Compound; Symmetry; System; Functional; Remark; net spin moment [μB per atom]; experimental value
Mn2Pd4SiGe; C2/m, #12; 2/2 superlattice; PBEsol; -; 1.02; -
FeRuPt; I4mm, #107; -; PBEsol; not the ground state; 0.56; -
Ti4Fe2IrRh; P4/mmm; 1 + 1 superlattice; LDA; -; 0.15; -
SrMgCoGa2; P4/mmm, #123; -; WC; doubtful; 0.00; -
CrFeSi2; Fm-3m, #225; -; MS-PBEl; -; 0.41; -
Pt4CoNi; P4/nmm, #129; -; LDA; -; 0.60; -
PuRh3B2; P6/mmm, #191; -; PBEsol; -; 0.90; -
CoNi3Se2S2; P-42m, #111; 2/2 superlattice; PBEsol; -; 0.18; -
UPt4Sn; F-43m, #216; -; PBEsol; -; 0.34; -
VTe2; P-3m1; -; LDA; -; 0.31; -
CoNi; P4/mmm, #123; 3/3 superlattice; TM; -; 1.17; Co0.5Ni0.5 (alloy, Fm-3m): saturation moment per atom 1.14 μB
UNiP2; P4/nmm, #129; -; PBEsol+SOC; doubtful; 0.19; -
Ru2Co2Cu2AlGa; P4mm, #99; 1/1 superlattice; HSE06; -; 0.65; -
Ce2Se2BrCl; P-4m2, #115; 1/1 superlattice; r2SCAN; -; 0.33; -
AgRuRh2Co2; Pm, #6; 2/2 superlattice; TM; -; 0.75; -
Fe6SiGe; Pm-3, #200; 1/1 superlattice; PBEsol; -; 1.60; -
CeSeBr; P4/nmm, #129; -; WC; -; 0.33; -
MnIr2Co; P4/mmm, #123; -; mBEEF; -; 1.15; -
Mn2Ga2Se5; -; two-dimensional (2D) nanosheet, bilayer, parallel stacking, Se over Ga; rVV10; -; 1.05; -
WPtRhCo; Pma2, #28; 2/2 superlattice; HISS; -; 0.44; -
TiAg; Pmma, #51; -; HISS; -; 0.87; -
NbVFe; P4/mmm; 1 + 1 superlattice; PBEsol; -; 0.16; -
NbAlCo4; Pmma; 2 + 2 superlattice; LDA; -; 0.24; -
Na2TiAlTe4; P-3m1, #164; 1/1 superlattice; r²SCAN+SOC; -; 0.12; -
ErVS4; I4_1/amd, #141; -; PBEsol+U; -; 0.50; -
FeMoCoPt; P4/nmm, #129; 1/1 superlattice; LAK; -; 1.21; -
Ti2AgAu; P2/m, #10; 4/4 superlattice; HISS; -; 0.81; -
Y2Co3Ru3Ni4; P6/mmm; 1 + 1 superlattice; PBEsol; -; 0.40; -
Mn2Cu5Ni5; Pmc2_1, #26; 2/2 superlattice; HSE06; -; 1.05; -
NdHg; Pm-3m, #221; -; HISS; doubtful: the run may have ended in a false, metastable or unconverged electronic or spin state; 2.08; -
HoTiGe; P4/nmm; -; PBEsol+U; -; 1.25; -
Fe4RbKSe4; P4/mmm, #123; 1/1 superlattice; PBEsol; -; 1.15; -